Relaxed structures from a DFT study of these cases:
- the reaction Zr* + F* + HBr(g) → ZrBr* + HF(g) at the added Zr atom (originally bonded to 6 F) on β-ZrF4(100) with one added ZrF4 unit
- the reaction ZrBr* + 3 F* → ZrF3Br(g) at the added Zr atom (originally bonded to 6 F) on β-ZrF4(100) with one added ZrF4 unit
- the reaction Zr* + 4 F* → ZrF4(g) at the added Zr atom (originally bonded to 6 F) on β-ZrF4(100) with one added ZrF4 unit
- the reaction Zr* + 4 F* + HBr(g) → ZrF3Br(g) + HF(g) at the added Zr atom (originally bonded to 6 F) on β-ZrF4(100) with one added ZrF4 unit
- the etch reaction ZrF4(s) + HBr(g) → ZrF3Br(g) + HF(g) of bulk ZrF4 (C2/c)
- the reaction Zr* + F* + SiBr4(g) → ZrBr* + SiFBr3(g) at the added Zr atom (originally bonded to 6 F) on β-ZrF4(100) with one added ZrF4 unit
- the reaction Zr* + 4 F* + SiBr4(g) → ZrF3Br(g) + SiFBr3(g) at the added Zr atom (originally bonded to 6 F) on β-ZrF4(100) with one added ZrF4 unit
- the added Zr atom (originally bonded to 6 F) carrying 1 Br (the surface has 1 F fewer) on β-ZrF4(100) with one added ZrF4 unit

They can include metastable forms and reference structures, such as a clean host or a free molecule. Learned potentials proposed many of the starting structures, and made any amorphous part.

A slab (BrF131Zr33), relaxed in r2SCAN+rVV10 with the first 54 atoms held:
165
Lattice="12.5928 0 0 3.1541 12.1914 0 0 0 35" pbc="T T F"
F 8.293 0.229 6.013
F 3.203 1.425 6
F 3.574 6.325 6.014
F 11.076 7.521 6
F 10.513 4.226 6.604
F 6.764 6.041 6.618
F 5.794 10.322 6.604
F 14.638 12.137 6.617
F 1.495 4.386 6.896
F 9.369 10.482 6.896
F 5.878 0.895 7.079
F 13.751 6.991 7.079
F 4.005 3.724 7.285
F 11.879 9.819 7.285
Zr 4.113 1.719 7.613
Zr 2.83 5.574 7.57
Zr 11.987 7.815 7.613
Zr 10.704 11.67 7.57
F 10.845 2.102 8.087
F 6.126 8.197 8.088
F 8.74 5.354 8.188
F 4.021 11.45 8.188
F 11.486 5.972 8.32
F 6.767 12.068 8.32
F 4.787 5.819 8.4
F 12.66 11.915 8.4
Zr 11.532 0.152 8.48
Zr 10.416 4.125 8.471
Zr 6.812 6.248 8.48
Zr 5.697 10.221 8.471
F 7.436 0.999 9.049
F 2.662 2.151 9
F 2.717 7.094 9.049
F 10.536 8.247 9.001
F 0.376 1.393 9.327
F 5.309 2.244 9.284
F 8.855 3.015 9.265
F 12.305 3.808 9.312
F 6.688 4.335 9.289
F 8.249 7.488 9.327
F 13.182 8.34 9.285
F 4.135 9.111 9.265
F 7.586 9.904 9.312
F 14.561 10.431 9.289
F 2.225 4.56 9.396
F 10.1 10.656 9.396
F 10.72 0.757 10.428
Zr 7.088 2.545 10.386
Zr 1.327 2.974 10.4
F 10.132 5.055 10.414
F 6.001 6.853 10.428
Zr 2.369 8.641 10.386
Zr 9.201 9.069 10.4
F 5.413 11.15 10.414
F 14.054 7.055 11.427
F 11.027 9.437 11.403
F 6.186 0.981 11.454
F 1.844 1.196 11.456
F 8.639 1.622 11.486
F 3.1 3.365 11.491
F 8.04 4.023 11.467
F 9.711 7.303 11.458
F 3.922 7.736 11.509
F 3.323 10.137 11.476
F 8.676 10.733 11.541
F 12.29 2.455 11.566
F 5.621 3.497 11.556
F 13.411 4.635 11.558
F 7.548 8.557 11.55
F 13.519 9.578 11.574
F 12.232 0.097 12.347
Zr 9.381 5.384 12.332
F 7.49 6.167 12.293
Zr 10.609 1.466 12.366
F 10.303 3.483 12.368
Zr 5.89 7.558 12.367
F 5.585 9.597 12.42
Zr 4.673 11.488 12.35
F 5.089 5.703 12.82
F 11.389 5.684 12.774
F 6.681 11.815 12.769
F 13.007 11.781 12.78
F 10.6 11.348 12.972
Zr 12.145 9.925 13.117
F 4.628 1.796 13.206
Zr 4.301 3.809 13.176
F 2.685 5.185 13.214
Zr 13.393 5.994 13.172
F 12.439 7.894 13.191
Zr 8.699 12.095 13.172
F 2.217 7.457 13.826
F 10.409 9.034 13.821
F 1.498 0.609 13.993
F 9.293 1.799 13.974
F 2.611 2.803 13.967
F 13.049 4.026 14.04
F 8.659 4.325 14.012
F 9.352 6.716 13.952
F 7.143 7.877 14.018
F 4.638 7.953 14.046
F 8.349 10.214 14.028
F 6.917 1.23 14.059
F 11.801 1.834 14.089
F 6.265 3.633 14.055
F 13.976 9.767 14.148
F 3.873 10.407 14.069
Zr 0.977 2.308 15.132
F 4.179 4.435 15.131
F 12.872 6.26 15.11
Zr 8.885 8.404 15.083
Zr 3.045 8.799 15.107
F 11.849 10.844 15.073
F 4.922 0.225 15.166
Zr 7.853 2.756 15.151
F 10.753 7.663 15.798
F 9.625 3.141 16.135
F 3.517 6.909 16.064
F 7.237 9.191 16.097
F 8.272 0.923 16.249
F 2.682 1.433 16.202
F 1.919 3.805 16.241
F 14.029 8.206 16.222
F 0.238 0.688 16.26
F 6.131 2.304 16.322
F 9.7 9.967 16.254
F 7.501 4.393 16.428
F 15.034 10.433 16.414
F 12.164 3.068 16.492
F 8.353 6.966 16.472
F 4.605 9.155 16.489
Zr 11.181 11.183 17.009
Zr 4.55 1.196 17.064
Zr 3.351 5.111 17.05
F 5.429 5.487 17.136
Zr 12.371 7.235 17.128
F 12.147 9.412 17.092
F 6.845 11.486 17.218
F 11.459 5.411 17.268
F 14.07 5.92 17.355
F 6.299 0.003 17.49
F 4.063 3.175 17.475
F 13.073 11.766 17.664
Zr 6.115 9.694 17.842
Zr 15.162 11.811 17.899
Zr 10.713 3.501 17.986
Zr 7.312 5.813 17.976
F 6.232 7.62 17.996
F 4.5 11.19 18.035
F 9.186 4.947 18.248
F 10.584 7.727 18.234
F 8.089 9.524 18.437
F 11.729 1.517 18.456
F 9.307 2.369 18.629
F 13.062 7.685 18.827
F 4.383 1.077 18.934
F 3.508 5.378 18.902
F 10.655 10.358 18.876
F 6.696 4.798 19.423
F 8.286 7.117 19.397
F 11.633 3.988 19.557
F 14.92 10.958 19.552
F 5.715 9.581 19.676
Zr 9.571 8.715 19.771
F 8.723 9.888 20.98
Br 10.97 7.59 21.487

A slab (BrF131Zr33), relaxed in r2SCAN+rVV10 with the first 54 atoms held:
165
Lattice="12.5928 0 0 3.1541 12.1914 0 0 0 35" pbc="T T F"
F 8.293 0.229 6.013
F 3.203 1.425 6
F 3.574 6.325 6.014
F 11.076 7.521 6
F 10.513 4.226 6.604
F 6.764 6.041 6.618
F 5.794 10.322 6.604
F 14.638 12.137 6.617
F 1.495 4.386 6.896
F 9.369 10.482 6.896
F 5.878 0.895 7.079
F 13.751 6.991 7.079
F 4.005 3.724 7.285
F 11.879 9.819 7.285
Zr 4.113 1.719 7.613
Zr 2.83 5.574 7.57
Zr 11.987 7.815 7.613
Zr 10.704 11.67 7.57
F 10.845 2.102 8.087
F 6.126 8.197 8.088
F 8.74 5.354 8.188
F 4.021 11.45 8.188
F 11.486 5.972 8.32
F 6.767 12.068 8.32
F 4.787 5.819 8.4
F 12.66 11.915 8.4
Zr 11.532 0.152 8.48
Zr 10.416 4.125 8.471
Zr 6.812 6.248 8.48
Zr 5.697 10.221 8.471
F 7.436 0.999 9.049
F 2.662 2.151 9
F 2.717 7.094 9.049
F 10.536 8.247 9.001
F 0.376 1.393 9.327
F 5.309 2.244 9.284
F 8.855 3.015 9.265
F 12.305 3.808 9.312
F 6.688 4.335 9.289
F 8.249 7.488 9.327
F 13.182 8.34 9.285
F 4.135 9.111 9.265
F 7.586 9.904 9.312
F 14.561 10.431 9.289
F 2.225 4.56 9.396
F 10.1 10.656 9.396
F 10.72 0.757 10.428
Zr 7.088 2.545 10.386
Zr 1.327 2.974 10.4
F 10.132 5.055 10.414
F 6.001 6.853 10.428
Zr 2.369 8.641 10.386
Zr 9.201 9.069 10.4
F 5.413 11.15 10.414
F 14.061 7.061 11.438
F 11.017 9.438 11.418
F 6.194 0.975 11.453
F 1.842 1.193 11.456
F 8.64 1.627 11.482
F 3.097 3.359 11.489
F 5.617 3.497 11.547
F 8.037 4.032 11.463
F 9.713 7.303 11.455
F 3.925 7.739 11.512
F 3.319 10.138 11.477
F 8.676 10.731 11.546
F 12.291 2.453 11.566
F 13.408 4.636 11.558
F 7.551 8.556 11.554
F 13.512 9.581 11.563
Zr 9.384 5.39 12.329
F 7.491 6.173 12.311
F 12.229 0.095 12.353
Zr 10.61 1.468 12.361
F 10.305 3.486 12.363
Zr 5.892 7.558 12.375
F 5.583 9.591 12.413
Zr 4.67 11.483 12.352
F 5.084 5.702 12.81
F 11.389 5.688 12.773
F 6.677 11.801 12.772
F 13.003 11.784 12.77
F 10.598 11.34 13.001
Zr 12.157 9.924 13.121
F 4.619 1.793 13.181
Zr 4.296 3.809 13.168
F 2.681 5.18 13.199
Zr 13.391 5.994 13.185
F 12.45 7.896 13.195
Zr 8.693 12.091 13.17
F 2.217 7.439 13.859
F 10.435 9.032 13.861
F 1.5 0.614 13.988
F 6.901 1.233 14.049
F 9.287 1.804 13.958
F 2.619 2.8 13.984
F 6.252 3.637 14.034
F 13.052 4.019 14.035
F 8.655 4.333 13.995
F 9.36 6.727 13.956
F 7.147 7.9 14.037
F 11.795 1.837 14.086
F 4.639 7.942 14.056
F 14.014 9.767 14.126
F 8.366 10.213 14.051
F 3.897 10.4 14.078
Zr 0.973 2.304 15.127
Zr 7.844 2.764 15.122
F 4.16 4.456 15.12
F 12.856 6.249 15.117
Zr 8.899 8.402 15.109
Zr 3.052 8.799 15.126
F 11.915 10.822 15.071
F 4.88 0.235 15.152
F 10.744 7.656 15.846
F 9.604 3.159 16.122
F 3.49 6.939 16.1
F 0.227 0.68 16.233
F 8.272 0.951 16.207
F 2.66 1.419 16.229
F 1.897 3.808 16.248
F 13.976 8.231 16.222
F 7.3 9.194 16.167
F 6.118 2.311 16.298
F 9.741 9.977 16.285
F 7.464 4.405 16.356
F 15.097 10.402 16.434
F 12.148 3.062 16.481
F 8.343 6.935 16.469
F 4.663 9.152 16.494
Zr 3.329 5.113 17.044
Zr 11.214 11.236 16.983
Zr 4.547 1.2 17.057
F 5.395 5.514 17.082
Zr 12.349 7.246 17.174
F 12.101 9.43 17.182
F 11.455 5.414 17.304
F 6.883 11.472 17.285
F 6.3 0.01 17.413
F 14.057 5.94 17.37
F 4.052 3.182 17.456
F 13.166 11.832 17.467
Zr 7.273 5.753 17.94
Zr 6.142 9.672 17.892
Zr 15.197 11.817 17.899
Zr 10.707 3.473 17.978
F 6.25 7.593 18.022
F 4.527 11.194 18.062
F 9.15 4.875 18.206
F 10.522 7.731 18.301
F 11.803 1.525 18.476
F 9.338 2.277 18.587
F 8.092 9.461 18.595
F 4.448 1.107 18.933
F 3.512 5.37 18.895
F 12.998 7.646 18.898
F 6.631 4.591 19.265
F 8.216 6.907 19.458
F 14.838 10.939 19.519
F 11.552 3.984 19.581
F 5.643 9.539 19.699
Br 10.967 10.783 19.654
Zr 9.482 8.467 19.966
F 10.651 7.538 21.102
F 8.433 9.256 21.322

A slab (BrF131Zr33), relaxed in r2SCAN+rVV10 with the first 54 atoms held:
165
Lattice="12.5928 0 0 3.1541 12.1914 0 0 0 35" pbc="T T F"
F 8.293 0.229 6.013
F 3.203 1.425 6
F 3.574 6.325 6.014
F 11.076 7.521 6
F 10.513 4.226 6.604
F 6.764 6.041 6.618
F 5.794 10.322 6.604
F 14.638 12.137 6.617
F 1.495 4.386 6.896
F 9.369 10.482 6.896
F 5.878 0.895 7.079
F 13.751 6.991 7.079
F 4.005 3.724 7.285
F 11.879 9.819 7.285
Zr 4.113 1.719 7.613
Zr 2.83 5.574 7.57
Zr 11.987 7.815 7.613
Zr 10.704 11.67 7.57
F 10.845 2.102 8.087
F 6.126 8.197 8.088
F 8.74 5.354 8.188
F 4.021 11.45 8.188
F 11.486 5.972 8.32
F 6.767 12.068 8.32
F 4.787 5.819 8.4
F 12.66 11.915 8.4
Zr 11.532 0.152 8.48
Zr 10.416 4.125 8.471
Zr 6.812 6.248 8.48
Zr 5.697 10.221 8.471
F 7.436 0.999 9.049
F 2.662 2.151 9
F 2.717 7.094 9.049
F 10.536 8.247 9.001
F 0.376 1.393 9.327
F 5.309 2.244 9.284
F 8.855 3.015 9.265
F 12.305 3.808 9.312
F 6.688 4.335 9.289
F 8.249 7.488 9.327
F 13.182 8.34 9.285
F 4.135 9.111 9.265
F 7.586 9.904 9.312
F 14.561 10.431 9.289
F 2.225 4.56 9.396
F 10.1 10.656 9.396
F 10.72 0.757 10.428
Zr 7.088 2.545 10.386
Zr 1.327 2.974 10.4
F 10.132 5.055 10.414
F 6.001 6.853 10.428
Zr 2.369 8.641 10.386
Zr 9.201 9.069 10.4
F 5.413 11.15 10.414
F 14.103 7.036 11.431
F 9.702 7.285 11.423
F 6.195 0.98 11.47
F 1.836 1.191 11.459
F 8.637 1.637 11.484
F 3.106 3.347 11.48
F 5.612 3.483 11.546
F 8.024 4.049 11.466
F 3.93 7.753 11.511
F 7.551 8.56 11.543
F 10.964 9.415 11.492
F 13.502 9.591 11.543
F 3.311 10.153 11.475
F 8.66 10.754 11.523
F 12.282 2.455 11.555
F 13.415 4.618 11.59
Zr 9.386 5.393 12.332
F 12.219 0.1 12.38
Zr 10.609 1.47 12.36
F 10.287 3.484 12.363
F 7.495 6.19 12.361
Zr 5.894 7.563 12.371
F 5.574 9.596 12.403
Zr 4.668 11.487 12.352
F 12.982 11.786 12.732
F 5.086 5.696 12.791
F 11.397 5.664 12.756
F 6.676 11.792 12.8
F 10.579 11.274 13.037
F 12.469 7.887 13.06
Zr 12.178 9.923 13.147
F 4.628 1.788 13.24
Zr 4.299 3.805 13.161
F 2.686 5.181 13.191
Zr 13.386 6.007 13.194
Zr 8.699 12.073 13.174
F 9.438 6.807 13.898
F 2.209 7.407 13.898
F 1.487 0.614 13.992
F 6.934 1.204 14.037
F 9.308 1.796 13.969
F 2.587 2.81 13.955
F 6.281 3.643 14.019
F 8.667 4.368 14.031
F 4.627 7.926 14.039
F 7.108 7.993 14.024
F 8.427 10.117 13.985
F 11.82 1.907 14.068
F 13.075 4.123 14.148
F 14.025 9.749 14.115
F 3.898 10.403 14.072
F 10.65 8.981 14.153
Zr 0.977 2.307 15.142
Zr 7.85 2.754 15.13
F 4.176 4.45 15.108
F 12.656 6.43 15.102
Zr 8.875 8.375 15.135
Zr 3.086 8.795 15.126
F 11.991 10.972 15.059
F 4.91 0.124 15.151
F 7.993 6.693 16.016
F 9.646 3.182 16.095
F 3.569 6.953 16.135
F 0.191 0.699 16.236
F 2.673 1.365 16.189
F 6.046 2.244 16.179
F 14.049 8.222 16.181
F 9.695 10.087 16.191
F 8.286 0.995 16.267
F 1.964 3.728 16.285
F 10.405 7.584 16.284
F 7.438 9.101 16.424
F 4.712 9.215 16.443
F 15.089 10.412 16.434
F 12.176 3.103 16.508
F 7.435 4.21 16.531
Zr 11.19 11.226 16.947
Zr 4.539 1.154 17.049
Zr 3.371 5.09 17.037
F 12.084 9.361 16.957
F 5.421 5.477 17.116
F 14.068 5.884 17.199
Zr 12.444 7.272 17.193
F 6.893 11.41 17.264
F 11.528 5.463 17.438
F 6.318 0.069 17.482
F 4.099 3.155 17.454
F 13.096 11.722 17.648
Zr 7.329 5.852 17.851
Zr 15.167 11.821 17.903
Zr 10.699 3.508 17.981
Zr 6.048 9.686 17.975
F 4.531 11.265 18.008
F 6.135 7.629 18.077
F 9.175 4.937 18.191
F 11.733 1.522 18.449
F 8.552 7.404 18.452
F 9.3 2.343 18.576
F 13.493 7.794 18.681
F 10.665 10.396 18.722
F 11.06 7.779 18.824
F 4.344 1.074 18.922
F 3.443 5.335 18.893
F 7.871 9.731 19.076
F 6.769 5.156 19.501
F 11.541 3.924 19.616
F 14.981 10.985 19.569
F 5.301 9.509 19.69
Zr 9.573 8.756 19.785
F 9.875 10.017 21.147
Br 9.147 6.978 21.479
